## CrNi₆Sn in P4/mmm, #123
DFT (r2SCAN) results
Cr spin moment magnitude (with SOC): 2.36 Bohr magnetons
total spin magnetization with SOC: 2.24 μB per formula unit

## YbV₄O₈ in P2₁/c, #14
r2SCAN+U results
Yb spin moment magnitude (with SOC): 0.61 Bohr magnetons
total spin magnetization with SOC: 6.10 μB per formula unit

## FeIrSb₆ in C2/m, #12
r2SCAN+rVV10 results
Fe spin moment magnitude (with SOC): 1.49 Bohr magnetons

## KCaPuCl₆ in P3̄1c, #163
r2SCAN+U results
Pu spin moment magnitude (with SOC): 4.56 Bohr magnetons
total spin magnetization with SOC: 4.86 μB per formula unit

## Rb2ZnU2S6 in C2/m
r2SCAN+rVV10 results
U spin moment magnitude (with SOC): 1.77 Bohr magnetons
total spin magnetization with SOC: 3.77 μB per formula unit

## Sr₂Ir₅Zn₁₂ in R3̄m, #166
DFT (r2SCAN) results
Ir spin moment magnitude (with SOC): 0.00 Bohr magnetons
total spin magnetization with SOC: 0.00 μB per formula unit

## K2MoI4Cl2 in C2/m
r2SCAN+U+rVV10 results
Mo spin moment magnitude (with SOC): 1.56 Bohr magnetons
total spin magnetization with SOC: 2.02 μB per formula unit

## Ni(IO₃)₂ in P2₁, #4
DFT (r2SCAN) results
Ni spin moment magnitude (with SOC): 1.65 Bohr magnetons

## ThNpS₃ in Pnma, #62
DFT (r2SCAN) results
Np spin moment magnitude (with SOC): 3.56 Bohr magnetons

## Hf₄CoPd in P4/mcc, #124
DFT (r2SCAN) results
Co spin moment magnitude (with SOC): 0.26 Bohr magnetons

## YCrPaO₆ in P312, #149
DFT (r2SCAN) results
Cr spin moment magnitude (with SOC): 1.69 Bohr magnetons

## LaCe₂UO₈ in Pmmm, #47
r2SCAN+U results
U spin moment magnitude (with SOC): 0.78 Bohr magnetons

## Ni8PdPt6 in C2/m
DFT (r2SCAN) results
Ni spin moment magnitude (with SOC): 0.90 Bohr magnetons
Pd spin moment magnitude (with SOC): 0.24 Bohr magnetons
Pt spin moment magnitude (with SOC): 0.37 Bohr magnetons
total spin magnetization with SOC: 9.02 μB per formula unit

## MnRhIr₆ in P4/mmm, #123
DFT (r2SCAN) results
Mn spin moment magnitude (with SOC): 3.37 Bohr magnetons

## Ca₆RhSb₂ in P6̄2m, #189
r2SCAN+rVV10 results
Rh spin moment magnitude (with SOC): 0.18 Bohr magnetons
total spin magnetization with SOC: 1.57 μB per formula unit

## BaCoSn₃ in I4mm, #107
DFT (r2SCAN) results
Co spin moment magnitude (with SOC): 0.75 Bohr magnetons